* OH-terminated a-HfO2, 6.7 OH/nm², etch step *Hf + *OH + HCl(g) → *Hf-Cl + H2O(g) (HCl turning OH into H2O), cell area 1.19 nm²: r2SCAN+rVV10 (remark: not checked against measurements; a barrierless path may exist; a better way to the gas may need less; a higher saddle may lie on the way; a lower path may exist; one patch of a glass that a learned potential made; the saddle covers only a later part of the step) overall barrier (largest rise from any state to a later one, desorption included) 1.22 eV
* α-cristobalite SiO2(101) with 4.9 single silanols per nm², band of the Hf-O stretch of OH bonded to Hf (mixed with the motion of the slab's own bonds; the highest in wavenumber of 3 such; one mode per cell) at the reacting site before the step Hf-O-H* + SiH(NMe2)3 → Hf-O-SiH(NMe2)2* + HNMe2 (earlier: HfCl4 binds at O-H and loses Cl as HCl, then H2O replaces the grafted group's Cl with OH, releasing HCl (three times)), 1.6 nm² cell: r2SCAN+rVV10 (remark: not checked against measurements; less sure, as it couples to atoms that were held) infrared intensity (per cell, field normal to the surface) 98 km/mol